DFT results

At the B3LYP-D4/C-PCM level, the transition state of the first step in aqueous-phase Y-O cleavage of the Y₂O₃ model compound Y(OH)F(H₂O)-OY(OH)₂(H₂O) by F⁻ (3 further explicit waters, etchant at 1 mol/L, a path on which the metal first binds the new group; at this point: Y-F forms) shows a Y-F distance (forming bond) of 2.907 Å.